When a (010) slab of tantalum niobium oxide TaNbO<sub>5</sub> (space group P2<sub>1</sub>/m) (5.7 Å thick film) is calculated with CHGNet 0.3.0+D3(BJ) (machine-learned potential), the surface energy σ is 0.7 J/m^2.

We ran WC on a neutral La interstitial in lanthanum boride LaB<sub>6</sub> (space group Pm-3m) (supercell of 28 atoms) and found that its average DOS within approximately ±0.4 eV of the Fermi level is 0.232 states/eV per atom.